First-principles data

TaVO5 (Cm) (+4.5% uniaxial strain along [100]) was studied in GGA-PBEsol (remark: doubtful), where its electron effective mass equals 3.71 m0.

BaSnZr2O6 (Pmm2) (-1.2% biaxial strain in the (010) plane) was studied in r²SCAN, where its electron effective mass equals 0.79 m0.

Al4Se3S (P3m1) was studied in rVV10, where its electron effective mass equals 0.48 m0.

Within GGA-PBE, a sheet of HfZrSe4 (remark: doubtful) is found to have an electron effective mass of 0.29 m0.

monoclinic PtBrCl (Cc) ((010)-plane biaxial strain: +1.5%, cell clamped out of plane) was studied in rev-vdW-DF2, where its electron effective mass equals 0.60 m0.

hexagonal ordered W0.5Mo0.5Se2 (P-6m2) was studied in GLLB-SC, where its electron effective mass equals 0.55 m0.

A sheet of Ge4SSeTe2 (+3% biaxial strain in its plane) was studied in LDA, where its electron effective mass equals 0.24 m0.

Within GLLB-SC, tetragonal LiBeAs (P4/nmm) (+2% uniaxial deformation along [100]) is found to have an electron effective mass of 0.34 m0.